Calculated properties

Q: What does a dielectric-dependent hybrid + SOC give for the SrₓPb₁₋ₓSnO₃ (x = 0.5)/lanthanum indate heterojunction on a (001) LaInO₃ substrate (remark: this method failed a lab check: barrier for electrons)?
A: The CBO (LaInO₃ relative to Sr₀.₅Pb₀.₅SnO₃) is 1.305 eV.

Task: estimate the HSE06 + SOC result for the AlₓGa₁₋ₓP (x = 0.375)/Al₀.₁₈₇₅Ga₀.₈₁₂₅As₀.₁₂₅P₀.₈₇₅ heterojunction on a (001) Al₀.₃₇₅Ga₀.₆₂₅P substrate.
Answer: CBO (Al₀.₁₈₇₅Ga₀.₈₁₂₅As₀.₁₂₅P₀.₈₇₅ relative to Al₀.₃₇₅Ga₀.₆₂₅P) 0.111 eV, VBO (Al₀.₃₇₅Ga₀.₆₂₅P relative to Al₀.₁₈₇₅Ga₀.₈₁₂₅As₀.₁₂₅P₀.₈₇₅) -0.214 eV, calculated E_g(Al₀.₃₇₅Ga₀.₆₂₅P) 2.235 eV and calculated E_g(Al₀.₁₈₇₅Ga₀.₈₁₂₅As₀.₁₂₅P₀.₈₇₅) 2.132 eV